zinc-blende ZnS (F-43m), Ag on Zn's site next to Cl on S's site
functional: HSE06
complex binding energy (Fermi energy at the valence band edge, > 0 is attractive): 0.31 eV
complex binding energy (Fermi energy at mid-gap, > 0 is attractive): 0.75 eV
complex binding energy (Fermi energy at the conduction band edge, > 0 is attractive): 0.75 eV
complex binding energy (neutral defects, > 0 is attractive): 3.53 eV

GaAl2As3 (Cc), As vacancy defect (Vac_As), Wyck. 4a, frac. coords. 0.37 0.42 0.12
functional: r²SCAN with HSE06 band edges
remark: further charges may be stable
(3+/1+) thermodynamic transition level above the valence band edge: 0.18 eV
(3+/1+) thermodynamic transition level below the conduction band edge: 1.89 eV
(1+/0) thermodynamic transition level above the valence band edge: 0.94 eV
(1+/0) thermodynamic transition level below the conduction band edge: 1.14 eV
(0/1−) thermodynamic transition level above the valence band edge: 1.04 eV
(0/1−) thermodynamic transition level below the conduction band edge: 1.03 eV

(0001)-oriented Ba3Sc4O9 surface (R-3m), terminated by Sc over 3 O
functional: r2SCAN
change in distance of the outermost Sc atoms from the slab midplane on relaxation: -0.39 Å

(10-10)-oriented CaZn2F6 surface (P-31m), terminated by a half-occupied layer of CaF2 over Zn
functional: r2SCAN
change in distance of the outermost F atoms from the slab midplane on relaxation: -0.05 Å
change in distance of the outermost Ca atoms from the slab midplane on relaxation: -0.58 Å

Ca2SiSe4 (Pnma), F substitutional on Se (F_Se), Wyckoff position 4c at (0.41, 0.25, 0.25), growth conditions giving the defect its lowest formation energy
functional: r²SCAN+rVV10 with HSE06 band edges
remark: further charges may be stable
defect formation energy at mid-gap: 1.58 eV

Sb2TeSe2 (R3m), F substitutional on Te (F_Te)
functional: HSE06
(1+/0) thermodynamic transition level above the valence band edge: 0.64 eV
(1+/0) thermodynamic transition level below the conduction band edge: 0.00 eV

BaY2O4 (Pnma), Ba and Y on each other's sites, charge: 0
functional: r2SCAN
formation energy of a pair of neighbouring anti-site defects: 2.36 eV

(10-10)-oriented HoAgSn surface (P6_3mc), terminated by AgSn over 2 Ho
functional: r2SCAN
change in distance of the outermost Ag atoms from the slab midplane on relaxation: -0.03 Å
change in distance of the outermost Sn atoms from the slab midplane on relaxation: 0.06 Å

(1 0 1)-oriented Ti4GeSi7 surface (I2_12_12_1), terminated by a half-occupied layer of Ti over Si and Ge
functional: r2SCAN
WF: 3.89 eV

CaVxZr1−xO3 (x = 0.25) (Pnma), configurationally random alloy
functional: r²SCAN+U
mean atomic volume: 12.4 Å^3/atom

germanium (Ge), complex of Ga on a lattice site and Ga on a lattice site (Ga_Ge–Ga_Ge)
functional: r2SCAN
complex binding energy ((Ga_Ge–Ga_Ge) (q = -2) from Ga_Ge (q = -1) + Ga_Ge (q = -1), > 0 is attractive): -0.51 eV

boron nitride (BN) (F-43m), migration of the F interstitial, zinc-blende, q = +1
functional: r2SCAN
remark: r2SCAN's barrier changed by +0.38 eV from the smaller supercell to the larger, so it may not be converged in the cell's size
three-dimensional migration energy: 1.57 eV

ferroelectric orthorhombic hafnium oxide, complex of a Ta substitutional on Hf and a Mg substitutional on Hf (Ta_Hf–Mg_Hf)
functional: PBE0
(1−/2−) thermodynamic transition level above the valence band edge: 5.40 eV

(3 3 1)-oriented antifluorite rubidium sulfide surface, terminated by Rb over S
functional: r²SCAN+rVV10
change in distance of the outermost Rb atoms from the slab midplane on relaxation: 0.02 Å

BaBi2O4 (C2/m), O interstitial (O_i)
functional: r²SCAN+rVV10 with HSE06 band edges
remark: further charges may be stable
unpaired electron count at charge 0: 0.00
unpaired electron count at charge -1: 1
unpaired electron count at charge -2: 0.00

Ag2Zn3F8 (C2/m), hole self-trapping
functional: r2SCAN
self-trapping energy: 1.35 eV
level position above the VBM: 2.82 eV
energy cost of the lattice distortion: 1.47 eV
hopping barrier: 0.43 eV